Computed values

[HSE06] PbNi2Sn2O7 (space group I4/mmm), in the BaNi2Sn2O7 lattice: largest single-site spin moment (m_max) = 1.754 μB
[DSH+SOC] LaY2LuO6 (space group P3m1), -1.5% biaxial strain parallel to (0001): calculated band gap = 6.7 eV